* monoclinic HfO2 [P21/c], W on Hf's site next to Y on Hf's site, charge 0, spin 1/2, about C1 symmetry, nucleus: O with 1 W at 1.92 Å, 1 Hf at 2.10 Å and 1 Y at 2.34 Å, 1.92 Å from the atom with the most spin: PBEsol on HSE06 geometries isotropic ¹⁷O hyperfine constant A_iso 1.91 MHz, uniaxial hyperfine constant b of the oxygen-17 nucleus (A∥ = a + 2b) -7.00 MHz, ¹⁷O quadrupole coupling constant -2.65 MHz, net spin within the atom's Voronoi cell 0.048 electrons